{"compound": "VW2B2", "space_group": "P4/mbm", "method": "HISS", "density of states N(E) averaged over approximately E_F ± 0.4 eV [states/eV per atom]": 0.288}